{"formula": "ordered PbSe0.5Te0.5", "sg": "P4mm", "case": "neutral lead vacancy defect (next to 4 Se and 2 Te), 32-site supercell, all Δμ = 0 relative to the elemental phases", "xc": "PET-OMAD-S (machine-learned potential)", "ΔE_f [eV]": 1.60}